First-principles data

We ran r²SCAN+rVV10 on the band of the rock of CH3 bonded to three Ru (the higher in wavenumber of 2 such; one mode per cell) at the reacting site after the step OMe* → O* + CH3* (earlier: OMe is adsorbed alone) on adsorbate-free Ru(0001) (A_cell = 1.0 nm²) (remark: such values missed their lab check in r2SCAN+rVV10; the product may have lower forms) and found that its harmonic wavenumber is 479 cm-1 and its harmonic wavenumber with D in place of H is 360 cm-1.
We ran rev-vdW-DF2 on the band of the rock of CH3 bonded to Si (mixed with the Si-N stretch of NH2 bonded to Si; the highest in wavenumber of 3 such; 3 modes per cell) at the reacting site after the step N-H* + SiMe3Cl → N-SiMe3* + HCl on β-Si₃N₄(0001) with surface densities of 6.0 nm⁻² for NH₂ and 6.0 nm⁻² for NH (A_cell = 1.5 nm²) (remark: such values missed their lab check in r2SCAN+rVV10; the product may have lower forms) and found that its harmonic wavenumber (intensity-weighted mean) is 840 cm-1.
We ran rev-vdW-DF2 on the band of the Hf-O stretch of OH bonded to Hf (one mode per cell) at the reacting site before the step O-H* + MoOCl4 → O-MoOCl3* + HCl on hydroxyl-terminated monoclinic HfO₂(1̄11) with 2.3 terminal and 2.3 bridged OH per nm² (A_cell = 1.3 nm²) (remark: such values missed their lab check in r2SCAN+rVV10; other bonds also changed, which the equation doesn't show; less sure, as it couples to atoms that were held) and found that its harmonic wavenumber is 517 cm-1.
When the band of the Mo-O stretch of O bonded to Mo (one mode per cell) at the reacting site before the step O-MoOCl3* + H2S → O-MoOCl2(SH)* + HCl (earlier: MoOCl4 binds at O-H and loses Cl as HCl) on hydroxylated (101) face of α-cristobalite SiO₂ with 4.9 OH nm⁻² present as single silanols (A_cell = 1.6 nm²) is calculated with r²SCAN+rVV10 (remark: such values missed their lab check in r2SCAN+rVV10), the harmonic wavenumber is 1057 cm-1 and the harmonic wavenumber with D in place of H is 1057 cm-1.
When a loss peak (mostly the antisymmetric stretch of H bonded to Mo and Si) in the infrared difference spectrum (after less before, reacting groups only, field normal to the surface, 20 cm-1 line width) of the step Cl* + SiH3* → SiH3Cl (earlier: SiH3Cl dissociates at its bond to Cl) on adsorbate-free Mo(110) (A_cell = 1.1 nm²) is calculated with r²SCAN+rVV10 (remark: such values missed their lab check in r2SCAN+rVV10; the product may have lower forms), the harmonic wavenumber is 1047 cm-1.
We ran PBEsol at r²SCAN's lattice on C on Si's site next to interstitial H in 3C-SiC in F-43m (3C polytype, charge +1, C3v symmetry, local vibrational mode: the highest of 4, mainly a stretch of C-H) and found that its harmonic wavenumber (90-site cell, one k-point) is 2913 cm-1.
When the band of the umbrella of CH3 bonded to N (mixed with the antisymmetric deformation of CH3 bonded to N; antisymmetric deformation of CH3 bonded to Si; the higher in wavenumber of 2 such; one mode per cell) at the reacting site after the step SiMe3(NMe2) → SiMe3* + NMe2* on bare GaN(101̄0) (A_cell = 1.0 nm²) is calculated with r²SCAN+rVV10 (remark: the product may have lower forms), the harmonic wavenumber is 1445 cm-1.
We ran RPBE at r²SCAN's lattice on C_O in periclase (magnesia) (charge +4, C3v symmetry, local vibrational mode: the 2nd highest of 2, 2-fold degenerate) (remark: its lab check passed, but had no case like this) and found that its harmonic wavenumber is 844 cm-1.
We ran PBEsol at r²SCAN's lattice on a V_La-Al_La pair in hexagonal lanthana in P3̄m1 (charge -3, C1 but nearly Cs symmetry, local vibrational mode: the highest of 4) (remark: its lab check passed, but had no case like this) and found that its harmonic wavenumber is 669 cm-1.
When a Hᵢ-Cu_Ga pair in cubic gallium(III) arsenide (charge -1, C3v symmetry, local vibrational mode: the highest of 2, mainly a stretch of As-H) is calculated with HSE06 at r²SCAN's lattice (remark: rough, as the stretch pulls hard on its neighbours), the harmonic wavenumber (64-site cell, one k-point) is 2123 cm-1.
We ran r²SCAN+rVV10 on a gain peak (mostly the symmetric B-H stretch of BH2 bonded to Ge) in the infrared difference spectrum (after less before, reacting groups only, field normal to the surface, 20 cm-1 line width) of the step BH3(g) → BH2* + H* (at two bonded surface atoms (bare Ge and bare Ge)) on otherwise H-covered Ge(110) (1.4 nm² cell) (remark: the product may have lower forms) and found that its harmonic wavenumber is 2572 cm-1.
We ran DFT (PBEsol) on the band of the antisymmetric C-H stretch of CH2 bonded to C and Ir (one mode per cell) at the reacting site after the step Ru(EtCp)2 → C14H17Ru* + H* (Ru(EtCp)2 dissociates at a C-H bond of an ethyl's CH3) on p(2×2)-O on Ir(111) at a quarter monolayer in fcc hollows (A_cell = 1.0 nm²) (remark: such values missed their lab check in r2SCAN+rVV10; the product may have lower forms) and found that its harmonic wavenumber is 2998 cm-1.
When Ca on Y's site next to Si on Y's site in cubic Y2O3 in Ia-3 (charge +1, C1 symmetry, local vibrational mode: the highest of 4, mainly a stretch of O-Si) is calculated with HSE06 at r²SCAN's lattice (remark: its lab check passed, but had no case like this), the harmonic wavenumber is 817 cm-1.
We ran DFT (PBEsol) on the band of the antisymmetric Si-C stretch of CH3 bonded to Si (mixed with the rock of CH3 bonded to Si; the lower in wavenumber of 2 such; one mode per cell) at the reacting site after the step SiMe2(NMe2)2 → SiMe2(NMe2)* + NMe2* on adsorbate-free (0001) surface of the α polymorph of Al₂O₃ (A_cell = 1.4 nm²) (remark: such values missed their lab check in r2SCAN+rVV10; other bonds also changed, which the equation doesn't show; the product may have lower forms) and found that its harmonic wavenumber is 680 cm-1.
We ran DFT (PBEsol) on the band of the symmetric N-C stretch of CH2 bonded to C and N (mixed with the N-Si stretch of SiH2 bonded to N and O; rock of CH3 bonded to C; the lower in wavenumber of 2 such; one mode per cell) at the reacting site before the step O-SiH2(NEt2)* + H2O → O-SiH2(OH)* + HNEt2 (earlier: SiH2(NEt2)2 binds at O-H and loses NEt2 as HNEt2) on a-InGaZnO₄ (6.9 OH/nm²) (A_cell = 1.2 nm²) (remark: such values missed their lab check in r2SCAN+rVV10; one small patch, and a learned potential made the glass) and found that its harmonic wavenumber is 645 cm-1.
We ran rev-vdW-DF2 on the band of the symmetric C-H stretch of CH3 bonded to N (6 modes per cell) at the reacting site after the step Hf(NMe2)4 → Hf(NMe2)3* + NMe2* on bare AlN(101̄0) (A_cell = 0.9 nm²) (remark: the product may have lower forms) and found that its harmonic wavenumber (intensity-weighted mean) is 2857 cm-1.
When the band of the rock of CH3 bonded to C (mixed with the rock of CH3 bonded to N; the highest in wavenumber of 3 such; 2 modes per cell) at the reacting site after the step O-H* + Hf(NEtMe)4 → O-Hf(NEtMe)3* + HNEtMe on (OH + H)/Si(100)-(2×1) with one pair on every dimer and all pairs oriented alike along the row (A_cell = 1.2 nm²) is calculated with r²SCAN+rVV10 (remark: the product may have lower forms), the harmonic wavenumber (intensity-weighted mean) is 1101 cm-1.
When the band of the N-C stretch of C bonded to two C and N (mixed with the C-C stretch of CH bonded to two C; one mode per cell) at the reacting site after the step aniline → NHPh* + H* (aniline dissociates at a bond to H) on adsorbate-free Cu(111) (A_cell = 0.9 nm²) is calculated with rev-vdW-DF2 (remark: such values missed their lab check in r2SCAN+rVV10; the product may have lower forms), the harmonic wavenumber is 1207 cm-1.
We ran hybrid DFT (HSE06) on a Ta_W-N_S pair in tungstenite (tungsten disulphide) in P6₃/mmc (2H polytype, at the measured lattice, charge 0, Cs symmetry, local vibrational mode: the highest of 4) and found that its harmonic wavenumber is 645 cm-1.
We ran RPBE at r²SCAN's lattice on a V_Se-N_Se pair in zincblende zinc(II) selenide (charge +1, Cs symmetry, local vibrational mode: the 2nd highest of 4) (remark: the structure may be metastable in r2SCAN) and found that its harmonic wavenumber (64-site cell, one k-point) is 548 cm-1.
We ran DFT (r2SCAN) on a Zn_Ga-S_O pair in β-gallium(III) oxide (charge +3, at a 6-fold site of Ga and a 4-fold site of O, C1 but nearly Cs symmetry, local vibrational mode: the 2nd highest of 2, an asymmetric O-S-O stretch) (remark: its lab check passed, but had no case like this) and found that its harmonic wavenumber is 894 cm-1 and its harmonic wavenumber (³⁴S in place of ³²S at the defect's S) is 885 cm-1.
We ran DFT (r2SCAN) on a Mg_Zr-C_O pair in monoclinic zirconium dioxide (charge -2, at a 3-fold site of O, C1 symmetry, local vibrational mode: the only one) (remark: its lab check passed, but had no case like this; may lie within the host's longitudinal optical band) and found that its harmonic wavenumber is 818 cm-1.
We ran DFT (r2SCAN) on P on Si's site next to a vacancy of Hf in HfSiO4 in I41/amd (charge -3, C2v symmetry, local vibrational mode: the highest of 2) (remark: its lab check passed, but had no case like this) and found that its harmonic wavenumber is 1209 cm-1.